* triclinic CrInLa3S7 (P1): r²SCAN phonon contribution to the Helmholtz free energy (T = 50 K) 33 meV/atom, phonon contribution to the Helmholtz free energy (T = 100 K) 29 meV/atom, phonon contribution to the Helmholtz free energy (T = 200 K) 10 meV/atom, phonon contribution to the Helmholtz free energy (T = 298 K) -20 meV/atom, phonon contribution to the Helmholtz free energy (T = 600 K) -153 meV/atom, phonon contribution to the Helmholtz free energy (T = 1000 K) -389 meV/atom
* orthorhombic Sn2CaSrO6 (Pmc21): r²SCAN phonon contribution to the Helmholtz free energy (T = 50 K) 60 meV/atom, phonon contribution to the Helmholtz free energy (T = 100 K) 59 meV/atom, phonon contribution to the Helmholtz free energy (T = 200 K) 49 meV/atom, phonon contribution to the Helmholtz free energy (T = 298 K) 31 meV/atom, phonon contribution to the Helmholtz free energy (T = 600 K) -61 meV/atom, phonon contribution to the Helmholtz free energy (T = 1000 K) -239 meV/atom
* monoclinic Ca2SrBaSe4 (P2/m): r2SCAN+rVV10 phonon contribution to the Helmholtz free energy (T = 50 K) 23 meV/atom, phonon contribution to the Helmholtz free energy (T = 100 K) 18 meV/atom, phonon contribution to the Helmholtz free energy (T = 200 K) -5 meV/atom, phonon contribution to the Helmholtz free energy (T = 298 K) -40 meV/atom, phonon contribution to the Helmholtz free energy (T = 600 K) -191 meV/atom, phonon contribution to the Helmholtz free energy (T = 1000 K) -451 meV/atom
* KBePO4 (Pna21): r²SCAN phonon contribution to the Helmholtz free energy (T = 50 K) 94 meV/atom, phonon contribution to the Helmholtz free energy (T = 100 K) 93 meV/atom, phonon contribution to the Helmholtz free energy (T = 200 K) 84 meV/atom, phonon contribution to the Helmholtz free energy (T = 298 K) 70 meV/atom, phonon contribution to the Helmholtz free energy (T = 600 K) -4 meV/atom, phonon contribution to the Helmholtz free energy (T = 1000 K) -153 meV/atom
* monoclinic Ru2Ag2O7 (C2/m): r²SCAN phonon contribution to the Helmholtz free energy (T = 50 K) 59 meV/atom, phonon contribution to the Helmholtz free energy (T = 100 K) 56 meV/atom, phonon contribution to the Helmholtz free energy (T = 200 K) 41 meV/atom, phonon contribution to the Helmholtz free energy (T = 298 K) 18 meV/atom, phonon contribution to the Helmholtz free energy (T = 600 K) -90 meV/atom, phonon contribution to the Helmholtz free energy (T = 1000 K) -288 meV/atom
* tetragonal Cr3B2 (P4/mbm): r²SCAN phonon contribution to the Helmholtz free energy (T = 50 K) 75 meV/atom, phonon contribution to the Helmholtz free energy (T = 100 K) 74 meV/atom, phonon contribution to the Helmholtz free energy (T = 200 K) 69 meV/atom, phonon contribution to the Helmholtz free energy (T = 298 K) 57 meV/atom, phonon contribution to the Helmholtz free energy (T = 600 K) -14 meV/atom, phonon contribution to the Helmholtz free energy (T = 1000 K) -163 meV/atom
* trigonal RhSrTeO6 (P-31c): r²SCAN phonon contribution to the Helmholtz free energy (T = 50 K) 69 meV/atom, phonon contribution to the Helmholtz free energy (T = 100 K) 67 meV/atom, phonon contribution to the Helmholtz free energy (T = 200 K) 58 meV/atom, phonon contribution to the Helmholtz free energy (T = 298 K) 42 meV/atom, phonon contribution to the Helmholtz free energy (T = 600 K) -44 meV/atom, phonon contribution to the Helmholtz free energy (T = 1000 K) -212 meV/atom
* Li5AlO4 (Pmmn): r²SCAN phonon contribution to the Helmholtz free energy (T = 50 K) 82 meV/atom, phonon contribution to the Helmholtz free energy (T = 100 K) 82 meV/atom, phonon contribution to the Helmholtz free energy (T = 200 K) 78 meV/atom, phonon contribution to the Helmholtz free energy (T = 298 K) 68 meV/atom, phonon contribution to the Helmholtz free energy (T = 600 K) 4 meV/atom, phonon contribution to the Helmholtz free energy (T = 1000 K) -135 meV/atom
* Sr10FeRu4O20 (I4/m): r2SCAN+U phonon contribution to the Helmholtz free energy (T = 50 K) 53 meV/atom, phonon contribution to the Helmholtz free energy (T = 100 K) 51 meV/atom, phonon contribution to the Helmholtz free energy (T = 200 K) 39 meV/atom, phonon contribution to the Helmholtz free energy (T = 298 K) 18 meV/atom, phonon contribution to the Helmholtz free energy (T = 600 K) -84 meV/atom, phonon contribution to the Helmholtz free energy (T = 1000 K) -277 meV/atom
* orthorhombic PtMg2Sr (Cmcm): r²SCAN phonon contribution to the Helmholtz free energy (T = 50 K) 27 meV/atom, phonon contribution to the Helmholtz free energy (T = 100 K) 21 meV/atom, phonon contribution to the Helmholtz free energy (T = 200 K) -1 meV/atom, phonon contribution to the Helmholtz free energy (T = 298 K) -35 meV/atom, phonon contribution to the Helmholtz free energy (T = 600 K) -183 meV/atom, phonon contribution to the Helmholtz free energy (T = 1000 K) -437 meV/atom
* hexagonal DyO3H3: r²SCAN phonon contribution to the Helmholtz free energy (T = 50 K) 164 meV/atom, phonon contribution to the Helmholtz free energy (T = 100 K) 163 meV/atom, phonon contribution to the Helmholtz free energy (T = 200 K) 156 meV/atom, phonon contribution to the Helmholtz free energy (T = 298 K) 144 meV/atom, phonon contribution to the Helmholtz free energy (T = 600 K) 75 meV/atom, phonon contribution to the Helmholtz free energy (T = 1000 K) -62 meV/atom
* rhombohedral CaBa2B6O12 (R-3c): r²SCAN phonon contribution to the Helmholtz free energy (T = 50 K) 106 meV/atom, phonon contribution to the Helmholtz free energy (T = 100 K) 105 meV/atom, phonon contribution to the Helmholtz free energy (T = 200 K) 96 meV/atom, phonon contribution to the Helmholtz free energy (T = 298 K) 81 meV/atom, phonon contribution to the Helmholtz free energy (T = 600 K) 7 meV/atom, phonon contribution to the Helmholtz free energy (T = 1000 K) -141 meV/atom
* tetragonal K3SeO4F (I4/mcm): r²SCAN phonon contribution to the Helmholtz free energy (T = 50 K) 52 meV/atom, phonon contribution to the Helmholtz free energy (T = 100 K) 48 meV/atom, phonon contribution to the Helmholtz free energy (T = 200 K) 30 meV/atom, phonon contribution to the Helmholtz free energy (T = 298 K) 3 meV/atom, phonon contribution to the Helmholtz free energy (T = 600 K) -117 meV/atom, phonon contribution to the Helmholtz free energy (T = 1000 K) -333 meV/atom
* triclinic Cu2PO4 (P-1): r²SCAN phonon contribution to the Helmholtz free energy (T = 50 K) 79 meV/atom, phonon contribution to the Helmholtz free energy (T = 100 K) 77 meV/atom, phonon contribution to the Helmholtz free energy (T = 200 K) 66 meV/atom, phonon contribution to the Helmholtz free energy (T = 298 K) 48 meV/atom, phonon contribution to the Helmholtz free energy (T = 600 K) -40 meV/atom, phonon contribution to the Helmholtz free energy (T = 1000 K) -209 meV/atom
* orthorhombic Sn7GeO16 (Immm): r²SCAN phonon contribution to the Helmholtz free energy (T = 50 K) 73 meV/atom, phonon contribution to the Helmholtz free energy (T = 100 K) 72 meV/atom, phonon contribution to the Helmholtz free energy (T = 200 K) 64 meV/atom, phonon contribution to the Helmholtz free energy (T = 298 K) 50 meV/atom, phonon contribution to the Helmholtz free energy (T = 600 K) -29 meV/atom, phonon contribution to the Helmholtz free energy (T = 1000 K) -188 meV/atom
* orthorhombic Pd4Sc5Si6 (Immm): r²SCAN phonon contribution to the Helmholtz free energy (T = 50 K) 42 meV/atom, phonon contribution to the Helmholtz free energy (T = 100 K) 40 meV/atom, phonon contribution to the Helmholtz free energy (T = 200 K) 27 meV/atom, phonon contribution to the Helmholtz free energy (T = 298 K) 4 meV/atom, phonon contribution to the Helmholtz free energy (T = 600 K) -107 meV/atom, phonon contribution to the Helmholtz free energy (T = 1000 K) -313 meV/atom